| Formula | Case | Method | Remark | Result |
|---|---|---|---|---|
| an adlayer of dmbd on Ru(0001) | 1.59 nm² cell, dmbd: 2,3-dimethylbutadiene | optB88-vdW//rev-vdW-DF2 | not checked against measurements; a forced packing, past saturation | mean adsorption energy per adsorbate (negative if bound) (3.8 per nm²) -1.03 eV; mean adsorption energy per adsorbate (negative if bound) (4.4 per nm²) -0.41 eV |
| NH₃ adlayer on the Rh(111) surface | supercell area of 1.01 nm² | optB88-vdW//rev-vdW-DF2 | - | mean adsorption energy per adsorbate (negative if bound) (7.0 per nm²) -0.60 eV |
| AlCl adlayer on the Mo(110) surface | supercell area of 1.12 nm² | r2SCAN+rVV10//rev-vdW-DF2 | not checked against measurements; lies above a mixture of thinner and denser layers in rev-vdW-DF2 | mean adsorption energy per adsorbate (negative if bound) (3.6 per nm²) -3.38 eV |